Relaxed structures from a DFT study of Li on Ga's site next to interstitial H in Ga2O3 (C2/m); on the Ga site with 4 O at a mean 1.84 Å

They can include metastable forms, forms that only their symmetry keeps from distorting, and reference structures, such as a clean host or a free molecule. Many lattices were held, and may come from another functional. Learned potentials proposed many of the starting structures, and made any amorphous part.

A supercell with the defect (67 Ga, 1 H, 1 Li and 102 O atoms, charge +1, net moment 2 μB), relaxed in HSE06:
171
Lattice="-3.3507 -4.5598 -11.2842 -1.3888 -12.1593 5.641 -10.8679 6.0797 -5.6454" pbc="T T T"
Ga -13.494 1.521 -15.32
O -13.071 -4.56 -13.495
O -13.082 -1.508 -13.515
O -13.109 1.521 -13.536
Ga -10.175 -3.048 -12.944
Ga -10.171 -0.003 -12.948
O -9.178 -4.561 -12.66
O -9.19 -1.524 -12.67
Ga -13.407 -6.074 -12.329
Ga -13.409 -3.036 -12.343
Ga -13.408 0.001 -12.345
O -11.524 -3.035 -11.657
O -11.526 0.011 -11.666
O -11.511 -6.075 -11.65
O -5.476 -4.556 -11.572
O -13.533 -7.591 -10.913
O -7.481 -6.111 -10.926
O -13.572 -4.562 -10.924
O -7.488 -3.002 -10.925
O -13.57 -1.517 -10.934
Ga -5.579 -6.033 -10.278
Ga -5.583 -3.079 -10.278
Ga -11.638 -10.64 -10.214
Ga -11.661 -7.588 -10.223
Ga -11.688 -4.558 -10.243
Ga -11.693 -1.52 -10.244
Ga -11.681 1.509 -10.245
O -3.579 -6.083 -10.126
O -9.768 -7.606 -9.898
O -9.783 -4.556 -9.903
O -9.791 -1.504 -9.914
O -9.775 1.527 -9.917
Ga -8.762 -9.116 -9.619
Ga -8.796 -6.076 -9.617
Ga -8.809 -3.027 -9.622
Ga -8.786 0.005 -9.629
O -12.014 -12.16 -9.081
O -12.011 -9.119 -9.076
O -5.849 -7.564 -9.098
O -12.019 -6.076 -9.068
O -12.031 -3.04 -9.083
O -5.855 -1.551 -9.1
O -12.036 0.004 -9.086
O -12.007 3.052 -9.084
O -5.855 -4.557 -9.045
O -8.325 0.001 -7.855
O -8.314 -12.168 -7.846
O -8.319 -9.116 -7.841
O -8.34 -6.079 -7.841
O -8.34 -3.042 -7.849
Ga -5.484 -13.647 -7.298
Ga -5.436 -10.627 -7.3
Ga -11.55 -9.124 -7.308
Ga -5.439 -7.589 -7.311
Ga -11.562 -6.08 -7.299
Ga -5.437 -4.557 -7.276
Ga -11.563 -3.04 -7.316
Ga -5.451 -1.525 -7.315
Ga -11.564 -0.005 -7.314
Ga -11.61 3.013 -7.31
O -4.456 -12.154 -7.014
O -10.571 -10.644 -7.015
O -4.451 -9.108 -7.016
O -10.585 -7.6 -6.977
O -4.441 -6.077 -7.023
O -10.591 -4.559 -6.977
O -4.446 -3.034 -7.021
O -10.581 -1.522 -7.018
O -10.582 1.52 -7.026
O -10.559 4.521 -6.869
Ga -8.679 -13.689 -6.693
Ga -8.659 -10.644 -6.688
Ga -8.665 -7.6 -6.683
Ga -8.672 -4.56 -6.689
Ga -2.547 -3.048 -6.701
Ga -8.671 -1.521 -6.696
Ga -8.666 1.517 -6.695
O -6.799 -13.674 -6.014
O -6.777 -10.636 -6.003
O -12.91 -9.122 -6.022
O -6.777 -7.594 -6.007
O -12.901 -6.09 -5.985
O -6.789 -4.566 -5.996
O -6.789 -1.532 -6.014
O -6.777 1.517 -6.012
O -8.833 -12.153 -5.278
O -8.834 -9.111 -5.273
O -8.842 -6.084 -5.264
O -2.7 -4.549 -5.291
O -8.846 -3.051 -5.273
O -2.705 -1.511 -5.267
O -8.837 -0.002 -5.286
O -8.797 3.032 -5.278
Ga -6.945 -12.168 -4.594
Ga -6.939 -9.124 -4.595
Ga -13.064 -7.631 -4.645
Ga -6.942 -6.086 -4.592
Ga -6.962 -3.052 -4.591
Ga -6.959 -0.008 -4.602
Ga -6.931 3.029 -4.583
O -4.968 -15.191 -4.478
O -5.026 -12.159 -4.276
O -5.028 -9.121 -4.264
O -5.027 -6.084 -4.274
O -5.048 -3.064 -4.285
O -11.162 -1.525 -4.272
O -5.051 -0.006 -4.293
O -11.154 1.519 -4.289
O -11.189 -7.593 -4.194
O -11.191 -4.573 -4.19
Ga -4.025 -13.665 -3.993
Ga -4.041 -10.639 -3.975
Ga -10.172 -9.119 -3.983
Ga -4.038 -7.602 -3.984
Ga -10.168 -6.083 -3.965
Ga -4.037 -4.568 -3.984
Ga -10.18 -3.045 -3.977
Ga -4.092 -1.539 -4.001
Ga -10.175 -0.004 -3.985
Ga -10.156 3.027 -4.005
O -7.285 -10.645 -3.438
O -7.279 -7.604 -3.431
O -7.295 -4.572 -3.427
O -7.289 -1.527 -3.438
O -7.28 1.512 -3.436
O -3.6 -13.69 -2.214
O -3.579 -10.652 -2.198
O -9.729 -9.107 -2.204
O -3.575 -7.602 -2.209
O -9.752 -6.079 -2.182
O -3.574 -4.551 -2.213
O -9.734 -3.051 -2.198
O -3.565 -1.5 -2.243
O -3.569 1.501 -2.235
Ga -6.828 -10.646 -1.666
Ga -6.784 -7.606 -1.668
Ga -6.789 -4.563 -1.669
Ga -6.823 -1.514 -1.664
O -5.845 -12.168 -1.379
O -5.823 -9.136 -1.37
O -5.809 -6.082 -1.374
O -5.826 -3.032 -1.39
O -11.948 -4.517 -1.22
Ga -3.92 -9.119 -1.055
Ga -3.905 -6.074 -1.051
Ga -3.93 -3.027 -1.055
Ga -3.944 -12.166 -1.047
Ga -9.959 -7.605 -1.016
Ga -9.96 -4.554 -1.012
Ga -3.913 0.001 -1.026
O -2.034 -9.129 -0.362
O -8.119 -7.601 -0.363
O -2.032 -6.081 -0.365
O -8.118 -4.558 -0.359
O -2.055 -3.04 -0.377
O -4.089 -10.661 0.383
O -4.075 -7.613 0.367
O -10.157 -6.078 0.361
O -4.082 -4.561 0.363
Ga -2.197 -10.612 1.008
Ga -2.201 -4.544 1.048
Ga -2.199 -7.585 1.051
O -6.419 -9.107 1.364
O -6.393 -6.08 1.379
Ga -5.473 -10.637 1.646
Ga -5.411 -7.601 1.665
O -2.523 -9.132 2.212
O -2.54 -6.069 2.208
O -2.528 -12.165 2.254
H -3.448 -12.174 2.555
Li -2.099 -12.156 4.171

A supercell with the defect (67 Ga, 1 H, 1 Li and 102 O atoms, charge +1), relaxed in HSE06:
171
Lattice="-3.3507 -4.5598 -11.2842 -1.3888 -12.1593 5.641 -10.8679 6.0797 -5.6454" pbc="T T T"
O -14.308 -0.046 -16.156
Ga -13.421 1.6 -15.32
O -13.064 -4.548 -13.502
O -13.111 -1.489 -13.536
O -13.117 1.483 -13.539
Ga -10.17 -3.041 -12.946
Ga -10.155 -0.005 -12.947
O -9.191 -4.563 -12.667
O -9.17 -1.526 -12.672
Ga -13.408 -6.077 -12.338
Ga -13.418 -3.042 -12.339
Ga -13.403 0 -12.321
O -11.532 -3.014 -11.672
O -11.519 0.009 -11.667
O -11.521 -6.059 -11.645
O -5.492 -4.59 -11.569
O -13.554 -7.569 -10.9
O -7.561 -6.121 -10.925
O -13.576 -4.544 -10.927
O -7.476 -3.014 -10.931
O -13.572 -1.508 -10.944
Ga -5.743 -6.036 -10.298
Ga -5.551 -3.078 -10.283
Ga -11.628 -10.629 -10.218
Ga -11.708 -7.598 -10.232
Ga -11.704 -4.551 -10.241
Ga -11.682 -1.512 -10.249
Ga -11.672 1.524 -10.226
O -9.812 -7.62 -9.9
O -9.804 -4.534 -9.913
O -9.783 -1.501 -9.919
O -9.769 1.528 -9.915
Ga -8.779 -9.11 -9.616
Ga -8.878 -6.077 -9.609
Ga -8.797 -3.023 -9.632
Ga -8.776 0.006 -9.638
O -11.993 -12.166 -9.082
O -12.042 -9.129 -9.065
O -5.776 -7.541 -9.109
O -12.02 -6.071 -9.068
O -5.834 -4.59 -9.052
O -12.04 -3.023 -9.089
O -5.885 -1.549 -9.097
O -12.028 0.015 -9.084
O -11.956 3.086 -9.022
O -8.348 -6.083 -7.855
O -8.332 -3.043 -7.859
O -8.332 0.008 -7.86
O -8.313 -12.158 -7.847
O -8.317 -9.108 -7.844
Ga -5.433 -10.654 -7.299
Ga -11.559 -9.123 -7.301
Ga -5.428 -7.592 -7.303
Ga -11.569 -6.077 -7.296
Ga -5.432 -4.56 -7.277
Ga -11.561 -3.035 -7.321
Ga -5.445 -1.529 -7.323
Ga -11.563 0.001 -7.309
Ga -11.631 3.018 -7.24
O -4.441 -12.163 -7.024
O -10.57 -10.637 -7.012
O -4.453 -9.119 -7.025
O -10.591 -7.6 -6.985
O -4.429 -6.077 -7.031
O -10.585 -4.556 -7.01
O -4.449 -3.039 -6.991
O -10.576 -1.515 -7.025
O -10.589 1.534 -6.997
Ga -8.642 -13.689 -6.701
Ga -8.657 -10.641 -6.689
Ga -8.671 -7.597 -6.682
Ga -8.673 -4.56 -6.696
Ga -2.552 -3.044 -6.695
Ga -8.664 -1.524 -6.704
Ga -8.655 1.51 -6.699
O -10.656 4.496 -6.309
O -6.771 -13.69 -6.017
O -6.776 -10.634 -6.004
O -12.915 -9.132 -6.002
O -6.775 -7.595 -6.015
O -12.898 -6.087 -5.976
O -6.789 -4.571 -6.006
O -6.784 -1.527 -6.022
O -6.759 1.512 -6.029
O -8.826 -12.154 -5.287
O -8.836 -9.11 -5.269
O -8.84 -6.091 -5.274
O -2.692 -4.542 -5.275
O -8.839 -3.045 -5.288
O -8.832 0.002 -5.29
O -8.734 3.004 -5.275
O -2.701 -1.522 -5.249
Ga -6.942 -12.18 -4.605
Ga -6.937 -9.132 -4.599
Ga -13.065 -7.617 -4.631
Ga -6.948 -6.09 -4.599
Ga -6.967 -3.052 -4.596
Ga -6.949 -0.006 -4.612
Ga -6.88 3.026 -4.583
O -5.017 -15.203 -4.252
O -5.034 -12.153 -4.265
O -5.025 -9.121 -4.269
O -5.029 -6.087 -4.286
O -11.16 -4.569 -4.259
O -5.056 -3.065 -4.277
O -11.162 -1.533 -4.283
O -5.042 -0.001 -4.297
O -11.142 1.51 -4.303
O -11.189 -7.586 -4.219
Ga -4.044 -13.664 -3.98
Ga -4.04 -10.639 -3.975
Ga -10.183 -9.107 -3.988
Ga -4.038 -7.602 -3.987
Ga -10.169 -6.082 -3.967
Ga -4.05 -4.57 -3.984
Ga -10.168 -3.047 -3.977
Ga -4.098 -1.54 -3.999
Ga -10.171 -0.028 -3.989
Ga -10.055 2.934 -4.019
O -7.283 -1.519 -3.452
O -7.29 -10.647 -3.439
O -7.274 -7.613 -3.435
O -7.305 -4.579 -3.441
O -7.272 1.517 -3.441
O -3.578 -13.689 -2.197
O -3.568 -10.652 -2.202
O -9.826 -9.075 -2.184
O -3.579 -7.594 -2.213
O -9.738 -6.125 -2.189
O -3.581 -4.553 -2.215
O -9.651 -3.016 -2.223
O -3.593 -1.51 -2.233
O -3.559 1.493 -2.239
Ga -6.804 -10.656 -1.676
Ga -6.759 -7.609 -1.678
Ga -6.847 -4.568 -1.668
Ga -6.848 -1.513 -1.671
O -5.827 -12.179 -1.382
O -5.804 -9.142 -1.376
O -5.82 -6.068 -1.379
O -5.868 -3.043 -1.395
O -11.888 -4.541 -1.316
Ga -3.901 -9.121 -1.059
Ga -10.067 -4.536 -1.079
Ga -3.982 -3.043 -1.071
Ga -3.926 -12.165 -1.042
Ga -9.909 -7.59 -0.992
Ga -3.914 -6.074 -1.048
Ga -3.933 0.012 -1.042
O -2.031 -9.121 -0.37
O -8.086 -7.617 -0.363
O -2.035 -6.066 -0.365
O -8.175 -4.564 -0.366
O -2.111 -3.039 -0.361
O -4.071 -10.667 0.381
O -4.074 -7.6 0.358
O -10.128 -6.104 0.371
O -4.096 -4.554 0.371
Ga -2.182 -10.602 1.038
Ga -2.207 -4.552 1.045
Ga -2.203 -7.595 1.065
O -6.387 -9.111 1.362
O -6.393 -6.079 1.378
Ga -5.447 -10.643 1.641
Ga -5.398 -7.594 1.666
O -2.532 -9.121 2.213
O -2.536 -6.062 2.206
O -2.51 -12.181 2.273
H -3.419 -12.184 2.604
Ga -2.028 -9.187 3.995
Li -2.032 -12.093 4.214
